Simulation summary

Calculations on AlN(0001) with 8.0 × 10¹⁴ HCl/cm² adsorbed on an initial termination of 75% Al–OH and 25% Al–H$_2$O (1.00 nm² surface cell) with r²SCAN+rVV10 (remark: a rebuilt layer, which a real surface needn't reach; from a provisional projection; the polar slab has an unscreened field; the starting surface has a lower form) yield an average Al-N back-bond ICOHP before surface modification (bonds that stay intact, surface Al that receives 1 added Cl) of -5.72 eV and a mean ICOHP of the intact Al–N back bonds after modification, for surface Al bonded to 1 added Cl of -5.50 eV.
With r²SCAN+rVV10, we obtain for the NbN(100) surface carrying 15.5 adsorbed hydrogen atoms per nm², with no adsorbates beforehand (0.78 nm² surface cell) (remark: a rebuilt layer, which a real surface needn't reach; from a provisional projection) an average Nb-N back-bond ICOHP before surface modification (bonds that stay intact, surface Nb that receives 1 added H) of -3.56 eV and a mean ICOHP of the intact Nb–N back bonds after modification, for surface Nb bonded to 1 added H of -3.40 eV.